Calculated properties

| compound | space group | system | theory | result |
|---|---|---|---|---|
| ScInS3 | Cmc21 | - | Boltzmann equation in r²SCAN+rVV10 | share of the lattice thermal conductivity that is tunnelling between modes at 300 K by the Boltzmann equation in r2SCAN 2.27 %; ratio of the best direction's lattice thermal conductivity to the worst's at 300 K by the Boltzmann equation in r2SCAN 5.82; lattice thermal conductivity in r2SCAN with dispersion forces at 300 K in the worst direction 1.40 W/(m K); mean width of the phonons, as a share of their frequency, in r2SCAN with dispersion forces at 300 K 1.8 %; mean lattice thermal conductivity at 300 K by the Boltzmann equation in r2SCAN 5.16 W/(m K) |
| Cs₂NaSbBr₆ | Fm3̄m | - | hybrid DFT (HSE06) | calculated least direct gap 3.41 eV |
| Mg₃Ga₄O₉ | Cmm2 | - | hybrid DFT (HSE06) | calculated least direct gap 3.57 eV; density 4.28 g/cm³; energy above competing phases 173 meV/atom |
| InAlO₃ | P6₃/mmc | temperature: 300 | Boltzmann equation in PET-MAD, on a structure that the potential relaxed and DFT didn't | share of the lattice thermal conductivity that is tunnelling between modes at 300 K by the Boltzmann equation in a learned potential 1.00 %; share of the heat-carrying phonons' scattering that is by four-phonon collisions at 300 K by the Boltzmann equation in a learned potential 3.0 %; free path beyond which half of the heat is carried at 300 K by the Boltzmann equation in a learned potential 88.2 nm; lattice thermal conductivity along a at 300 K by the Boltzmann equation in a learned potential 31.61 W/(m K); lattice thermal conductivity along b at 300 K by the Boltzmann equation in a learned potential 31.61 W/(m K); lattice thermal conductivity along c at 300 K by the Boltzmann equation in a learned potential 23.66 W/(m K) |